At the HSE06 hybrid DFT level, CaYbSe2 (space group R-3m) shows a volume of 26.4 Å³/atom.
At the r²SCAN+D4 level, Pt2Ag5H4 (space group Cmmm) shows a volume of 12.5 Å³/atom.
At the r2SCAN meta-GGA level, Nb3Cu (space group P4/nmm) shows a volume of 16.6 Å³/atom.
According to r2SCAN meta-GGA, In4AsSe3 (space group Pm-3m) has a volume of 24.4 Å³/atom.